DFT results

At the HISS level, V_O–2H complex near the interface of a-Al2O3 on a-InGaZn4O7 (0.7 Å deep in a-Al2O3, measured from interface 1) (remark: one site in one model; the passivant doesn't stay bonded at the defect; includes a wider rearrangement of the stack; the same calculation in HSE06 missed its lab check) shows a (+4/+2) charge transition level above the VBM of amorphous InGaZn4O7 of 3.24 eV.
At the r²SCAN level, O vacancy with added N near the amorphous HfO2/amorphous InGaZn4O7 interface (1.0 Å deep in a-HfO2, measured from interface 1) (remark: one site in one model; a metastable level in HSE06; the glass itself may hold the carrier; includes a wider rearrangement of the stack; the same calculation in HSE06 missed its lab check) shows a (+1/0) charge transition level above the VBM of amorphous InGaZn4O7 of 1.23 eV.